crystal & symmetry & functional & remark & result \\
\hline
Rh5Ni4 & #139 & r2SCAN & - & partial DOS of Ni 3d states at EF per eV and Ni atom 0.90; partial DOS of Rh 4d states at EF per eV and Rh atom 0.96 \\
V4CrAl & P2/m & r2SCAN & - & Cr-site Vzz 0.85 ×10²¹ V/m²; asymmetry parameter of the electric field gradient at Cr 0.37; size of the Cr NMR quadrupolar coupling CQ 3.07 MHz; highest Cr NQR frequency 1.57 MHz; Al-site Vzz 1.07 ×10²¹ V/m²; asymmetry parameter of the electric field gradient at Al 0.06 \\
ScNaTe2 & #166 & r²SCAN+rVV10 & - & minimum Sc–Te interatomic distance 2.94 angstrom; minimum Na–Te interatomic distance 3.18 angstrom \\
Rh2BaF12 & #2 & r²SCAN+rVV10 & - & calculated direct gap Eg^dir 0.32 eV \\
AuPd4Ti & #67 & r2SCAN & - & bulk resistivity times mean free path along the axis where the product is largest 26.1 ×10⁻¹⁶ Ω m² \\
La4GeSb & #11 & r2SCAN & - & net magnetization 0.00 μB per atom \\
La2CuAu3Si4 & P-4m2 & r2SCAN & - & ε″ (interband, 0.5 eV) 44; ε″ (interband, 0.75 eV) 31; ε″ (interband, 1 eV) 30; ε″ (interband, 1.25 eV) 19; ε″ (interband, 1.5 eV) 16; ε″ (interband, 2 eV) 18 \\
AgTi2As3O12 & #167 & r2SCAN & - & bandgap (r2SCAN, SOC not included) 2.15 eV \\
Mg3RuGa2 & Immm & r2SCAN & - & spectral extent of optical hyperbolicity 0.00 eV; mean interband ε″ (800–2500 nm) 28 \\
C26H26S2 & P-1 & r²SCAN+rVV10 & - & effective electron mass in the a direction 1.7 m₀ \\
AlZn4Au5 & #123 & r2SCAN & - & minimum Au–Al interatomic distance 2.72 angstrom; minimum Au–Zn interatomic distance 2.72 angstrom \\
CaMnNiAs2 & I-4m2 & r2SCAN & - & bulk resistivity times mean free path along the axis where the product is largest 20.2 ×10⁻¹⁶ Ω m²; current spin polarization 63 % \\
Zn4Ni2La3 & #12 & r2SCAN & - & bulk resistivity times mean free path along the axis where the product is largest 18.4 ×10⁻¹⁶ Ω m² \\
C14H16N2O2S4 & #14 & r²SCAN+rVV10 & - & 2p-projected electron count per N site in the occupied bands 3.5; occupied N 2p band center relative to the valence band maximum -6.64 eV; 3p-projected electron count per S site in the occupied bands 4.0; occupied S 3p band center relative to the valence band maximum -2.65 eV \\
Ba2Pd6InSb & R-3m & r2SCAN & - & ε″ (interband, 0.5 eV) 29; ε″ (interband, 0.75 eV) 38; ε″ (interband, 1 eV) 37; ε″ (interband, 1.25 eV) 23; ε″ (interband, 1.5 eV) 18; ε″ (interband, 2 eV) 16 \\
C8H20N6S2 & Cc & r²SCAN+rVV10 & - & 3p-projected electron count per S site in the occupied bands 4.5; occupied S 3p band center relative to the valence band maximum -1.64 eV \\
Ni7Y2P4 & #31 & r2SCAN & - & formation enthalpy -0.94 eV/atom \\
Al3Cu2PdSc3 & #189 & r2SCAN & - & V/N 16.9 Å3/atom \\
Pd4Pt5Zn2 & C2/m & r2SCAN & - & V/N 14.8 Å3/atom \\
delta-niobium nitride & - & r2SCAN & - & partial DOS of Nb 4d states at EF per eV and Nb atom 0.69; partial DOS of N 2p states at EF per eV and N atom 0.13 \\
Fe3Ni2Pt4 & C2/m & r2SCAN & - & elastic modulus c11 308 GPa; elastic modulus c12 179 GPa; elastic modulus c13 150 GPa; elastic modulus c22 291 GPa; elastic modulus c23 185 GPa; elastic modulus c33 339 GPa \\
Co2TaSc & #123 & r2SCAN & - & net magnetization 0.51 μB per atom \\
AgSnP14 & Pnma & r2SCAN & - & formation enthalpy -0.02 eV/atom \\
Co3Fe2 & #166 & r2SCAN & metallic, and in good metals electrons carry most of the heat & Pugh's ratio B/G 1.70; vl 6.48 km/s; transverse speed of sound 3.72 km/s; average acoustic velocity 4.13 km/s; Debye characteristic temperature 548 K; minimum phonon thermal conductivity 1.5 W/m·K \\
InCo2Y4Ge4 & #12 & r2SCAN & - & elastic modulus c11 186 GPa; elastic modulus c12 62.8 GPa; elastic modulus c13 26.3 GPa; elastic modulus c22 171 GPa; elastic modulus c23 59.3 GPa; elastic modulus c33 180 GPa \\
InCuTi & #194 & r2SCAN & - & mean Bader charge on titanium atoms 1.15 e; mean Bader charge on copper atoms -0.68 e; mean Bader charge on indium atoms -0.47 e \\
YNi2Zn10 & Cmcm & r2SCAN & - & density of states at the Fermi energy 0.39 per eV per atom \\
Cr2PdTe6 & #162 & r²SCAN+rVV10 & - & modulus of the Cr atomic spin moment with SO coupling 3.06 Bohr magnetons \\
Mg2ScSr & #123 & r2SCAN & - & V/N 29.3 Å3/atom \\
YbCa2SbBr3 & #123 & r²SCAN+rVV10 & - & E above hull 20 meV/atom; E_coh per atom 3.89 eV/atom; density 4.63 g/cm^3; ΔHf (incl. SOC) -1.881 eV/atom \\
IrRu2La6 & #12 & r2SCAN & - & density of states at the Fermi energy 0.80 per eV per atom \\
ZrCdTlF7 & #63 & r2SCAN & - & V/N 16.1 Å3/atom \\